PBEsol (partly with r²SCAN force constants) + T-matrix and Boltzmann transport predicts that germanium-site hafnium (Hf_Ge) in zinc-blende Ge0.5Si0.5 (ordered host, charge-neutral defect with hafnium relaxed off-center, defect density 1E20/cm³, 300 K, single-mode RTA) (remark: the same calculation in r2SCAN missed its lab check; from a small supercell, whose images affect the defect strongly; the real, disordered material conducts heat much less well) has a frequency below which phonons contribute 50% of κ_L of 1.0 THz and a MFP at the 50% point of the phonon thermal conductivity accumulation function of 930 nm.

PBEsol (partly with r²SCAN force constants) + T-matrix and Boltzmann transport gives a substitutional zirconium atom (Zr_Si) in elemental silicon (charge q = 0, with off-site relaxation of Zr, n_def = 1×10²⁰ cm⁻³, T = 300 K, relaxation-time approx.) (remark: the same calculation in r2SCAN missed its lab check; from a small supercell, whose images affect the defect strongly) a frequency below which phonons contribute 50% of κ_L of 1.1 THz and a MFP at the 50% point of the phonon thermal conductivity accumulation function of 1900 nm.

HSE06 (partly with r²SCAN force constants) + T-matrix and Boltzmann transport predicts that silicon-site tantalum (Ta_Si) in 3C-carborundum (charge state +1, free-carrier scattering neglected, defect concentration 1 × 10²⁰ cm⁻³, T = 300 K, RTA) (remark: the same calculation in r2SCAN missed its lab check on dopants that give free carriers; the defect's scattering is probably a little low; from a small supercell, whose images affect the defect strongly) has a frequency below which phonons contribute 50% of κ_L of 6.1 THz and a MFP at the 50% point of the phonon thermal conductivity accumulation function of 96 nm.

r²SCAN + T-matrix and Boltzmann transport predicts that Al on Ge's site in diamond-cubic Ge (Fd-3m) (charge -1, no free-carrier scattering, 1e20 defects/cm³, 300 K, relaxation-time approximation) (remark: this method missed its lab check on dopants that give free carriers) has a frequency below which phonons contribute 50% of κ_L of 1.4 THz and a MFP at the 50% point of the phonon thermal conductivity accumulation function of 440 nm.

r²SCAN + T-matrix and Boltzmann transport predicts that a substitutional rhenium atom (Re_C) in diamond (carbon) (charge state -1, free-carrier scattering neglected, defect concentration 1 × 10²⁰ cm⁻³, T = 300 K, RTA) (remark: this method missed its lab check on dopants that give free carriers) has a frequency below which phonons contribute 50% of κ_L of 13 THz and a MFP at the 50% point of the phonon thermal conductivity accumulation function of 130 nm.

r²SCAN + T-matrix and Boltzmann transport gives Zr on Ga's site in beta-Ga2O3 (C2/m) (octahedral Ga site, charge +1, no free-carrier scattering, 1e20 defects/cm³, 300 K, relaxation-time approximation) (remark: this method missed its lab check on dopants that give free carriers; the defect's scattering is probably a little low) a frequency below which phonons contribute 50% of κ_L of 2.1 THz and a MFP at the 50% point of the phonon thermal conductivity accumulation function of 77 nm.

r²SCAN + T-matrix and Boltzmann transport gives phosphorus-site fluorine (F_P) in indium monophosphide (1×10²⁰ cm⁻³ neutral defects, fluorine relaxed off-site into a vacancy–interstitial-like configuration, at 300 K in the relaxation time approximation) (remark: this method missed its lab check; rough, as an atom is too loosely held to be harmonic) a frequency below which phonons contribute 50% of κ_L of 0.72 THz and a MFP at the 50% point of the phonon thermal conductivity accumulation function of 690 nm.

r²SCAN + T-matrix and Boltzmann transport gives lithium in an interstitial position (Li_i) in zinc-blende boron nitride (charge state +1, free-carrier scattering neglected, defect concentration 1 × 10²⁰ cm⁻³, T = 300 K, RTA) (remark: this method missed its lab check on dopants that give free carriers; the defect's scattering is probably a little low) a frequency below which phonons contribute 50% of κ_L of 8.9 THz and a MFP at the 50% point of the phonon thermal conductivity accumulation function of 360 nm.

HSE06 (partly with r²SCAN force constants) + T-matrix and Boltzmann transport gives zinc-site tungsten (W_Zn) in IGZO (R3m) (ordered host, 1×10²⁰ defects per cm³ in charge state +4, at 300 K, within the RTA, excluding free-carrier scattering) (remark: the same calculation in r2SCAN missed its lab check on dopants that give free carriers; the defect's scattering is probably a little low; the real, disordered material conducts heat much less well) a frequency below which phonons contribute 50% of κ_L of 1.2 THz and a MFP at the 50% point of the phonon thermal conductivity accumulation function of 380 nm.

HSE06 (partly with r²SCAN force constants) + T-matrix and Boltzmann transport predicts that Mg on Al's site in wurtzite AlN (P63mc) (charge -1, no free-carrier scattering, 1e20 defects/cm³, 300 K, relaxation-time approximation) (remark: the same calculation in r2SCAN missed its lab check on dopants that give free carriers; the defect's scattering is probably a little low) has a frequency below which phonons contribute 50% of κ_L of 4.5 THz and a MFP at the 50% point of the phonon thermal conductivity accumulation function of 390 nm.

PBEsol (partly with r²SCAN force constants) + T-matrix and Boltzmann transport predicts that germanium-site silicon (Si_Ge) in tetragonal germanium(IV) oxide (neutral defects, 1 × 10²⁰ cm⁻³, 300 K, RTA) (remark: the same calculation in r2SCAN missed its lab check) has a frequency below which phonons contribute 50% of κ_L of 3.8 THz and a MFP at the 50% point of the phonon thermal conductivity accumulation function of 62 nm.

r²SCAN + T-matrix and Boltzmann transport gives nitrogen-site fluorine (F_N) in gallium mononitride (1×10²⁰ cm⁻³ neutral defects, fluorine relaxed off-site into a vacancy–interstitial-like configuration, at 300 K in the relaxation time approximation) (remark: this method missed its lab check; rough, as an atom is too loosely held to be harmonic) a frequency below which phonons contribute 50% of κ_L of 3.2 THz and a MFP at the 50% point of the phonon thermal conductivity accumulation function of 88 nm.

HSE06 (partly with r²SCAN force constants) + T-matrix and Boltzmann transport gives B on O's site in MgO (Fm-3m) (charge +3, B relaxed off the site, like an interstitial beside a vacancy, no free-carrier scattering, 1e20 defects/cm³, 300 K, relaxation-time approximation) (remark: the same calculation in r2SCAN missed its lab check on dopants that give free carriers; the defect's scattering is probably a little low) a frequency below which phonons contribute 50% of κ_L of 5.1 THz and a MFP at the 50% point of the phonon thermal conductivity accumulation function of 31 nm.

r²SCAN + T-matrix and Boltzmann transport gives nitrogen-site phosphorus (P_N) in β-trisilicon tetranitride (P6_3/m) (6h N site, charge +1, 1 unpaired electron, no free-carrier scattering, 1e20 defects/cm³, 300 K, relaxation-time approximation) (remark: this method missed its lab check on dopants that give free carriers; the defect's scattering is probably a little low; leaves out scattering by the defect's spin or reorientation; this method makes the pure crystal's conductivity far too high) a frequency below which phonons contribute 50% of κ_L of 3.9 THz and a MFP at the 50% point of the phonon thermal conductivity accumulation function of 100 nm.

HSE06 (partly with r²SCAN force constants) + T-matrix and Boltzmann transport gives gallium-site cobalt (Co_Ga) in gallium monophosphide (defect density 1e20 cm-3, -1 charge state, 3 unpaired spins, 300 K, BTE-RTA, electron-phonon scattering not included) (remark: the same calculation in r2SCAN missed its lab check on dopants that give free carriers; the defect's scattering is probably a little low; leaves out scattering by the defect's spin or reorientation; the change in the bonds probably reaches beyond the atoms calculated) a frequency below which phonons contribute 50% of κ_L of 2.0 THz and a MFP at the 50% point of the phonon thermal conductivity accumulation function of 720 nm.

HSE06 (partly with r²SCAN force constants) + T-matrix and Boltzmann transport predicts that aluminum-site arsenic (As_Al) in alpha-aluminum(III) oxide (R-3c) (1E20 defects/cm3 of charge -2, As relaxes away from the ideal site, no phonon scattering by carriers, single-mode RTA, 300 K) (remark: the same calculation in r2SCAN missed its lab check on dopants that give free carriers; the defect's scattering is probably a little low) has a frequency below which phonons contribute 50% of κ_L of 3.8 THz and a MFP at the 50% point of the phonon thermal conductivity accumulation function of 41 nm.

HSE06 (partly with r²SCAN force constants) + T-matrix and Boltzmann transport predicts that P on B's site in cubic BAs (F-43m) (charge +1, 1 unpaired electron, no free-carrier scattering, 1e20 defects/cm³, 300 K, relaxation-time approximation) (remark: the same calculation in r2SCAN missed its lab check on dopants that give free carriers; leaves out scattering by the defect's spin or reorientation; rough, as its electronic state depends on the k-points) has a frequency below which phonons contribute 50% of κ_L of 4.9 THz and a MFP at the 50% point of the phonon thermal conductivity accumulation function of 150 nm.

HSE06 (partly with r²SCAN force constants) + T-matrix and Boltzmann transport predicts that oxygen vacancies in monoclinic hafnium(IV) oxide (P2_1/c) (four-coordinate oxygen site, q = +2, defect density 1 × 10²⁰ cm⁻³, RTA at 300 K without phonon-carrier scattering) (remark: the same calculation in r2SCAN missed its lab check on dopants that give free carriers; the defect's scattering is probably a little low; the host's anharmonic force constants fit less well than usual; a lower structure may have been missed; this charge state may not be the stable one) has a frequency below which phonons contribute 50% of κ_L of 2.1 THz and a MFP at the 50% point of the phonon thermal conductivity accumulation function of 35 nm.

r²SCAN + T-matrix and Boltzmann transport predicts that O on P's site in zinc-blende BP (F-43m) (charge -1, O relaxed off the site, no free-carrier scattering, 1e20 defects/cm³, 300 K, relaxation-time approximation) (remark: this method missed its lab check on dopants that give free carriers) has a frequency below which phonons contribute 50% of κ_L of 3.0 THz and a MFP at the 50% point of the phonon thermal conductivity accumulation function of 720 nm.

PBEsol (partly with r²SCAN force constants) + T-matrix and Boltzmann transport gives zirconium-site tin (Sn_Zr) in monoclinic zirconium(IV) oxide (neutral defects, 1 × 10²⁰ cm⁻³, 300 K, RTA) (remark: the same calculation in r2SCAN missed its lab check; the host's anharmonic force constants fit less well than usual) a frequency below which phonons contribute 50% of κ_L of 2.8 THz and a MFP at the 50% point of the phonon thermal conductivity accumulation function of 25 nm.

HSE06 (partly with r²SCAN force constants) + T-matrix and Boltzmann transport predicts that indium vacancies in bixbyite diindium trioxide (Ia-3) (In site with S6 symmetry, charge state -3, free-carrier scattering neglected, defect concentration 1 × 10²⁰ cm⁻³, at 300 K, within the RTA) (remark: the same calculation in r2SCAN missed its lab check on dopants that give free carriers; the defect's scattering is probably a little low; a lower structure may have been missed; this charge state may not be the stable one) has a frequency below which phonons contribute 50% of κ_L of 1.2 THz and a MFP at the 50% point of the phonon thermal conductivity accumulation function of 140 nm.

r²SCAN + T-matrix and Boltzmann transport predicts that aluminum-site arsenic (As_Al) in zinc-blende aluminum monophosphide (F-43m) (charge state +2, free-carrier scattering neglected, defect concentration 1 × 10²⁰ cm⁻³, T = 300 K, RTA) (remark: this method missed its lab check on dopants that give free carriers; the defect's scattering is probably a little low) has a frequency below which phonons contribute 50% of κ_L of 2.4 THz and a MFP at the 50% point of the phonon thermal conductivity accumulation function of 230 nm.

HSE06 (partly with r²SCAN force constants) + T-matrix and Boltzmann transport predicts that zinc-site phosphorus (P_Zn) in zinc monoxide (charge state +3, free-carrier scattering neglected, defect concentration 1 × 10²⁰ cm⁻³, T = 300 K, RTA) (remark: the same calculation in r2SCAN missed its lab check on dopants that give free carriers; the defect's scattering is probably a little low) has a frequency below which phonons contribute 50% of κ_L of 1.4 THz and a MFP at the 50% point of the phonon thermal conductivity accumulation function of 240 nm.